Computed values

NiGeO3 (R32), R32 chemical order, 75% hetero-pairs | N12 (remark: doubtful: it includes the strain energy of another functional's geometry) | configurational energy relative to the ordered R-3 structure containing 25% unlike pairs 25.05 meV per atom
ordered Ta0.3Nb0.7 (C2/m), -0.5% isotropic strain within the (010) plane | GGA-PBEsol | density of states N(E) averaged over approximately E_F ± 0.2 eV 1.409 states/eV per atom | ΔE vs. the undeformed cell 0.578 meV per atom | average in-plane stress (σ_xx + σ_yy)/2 (tensile > 0) -1.177 GPa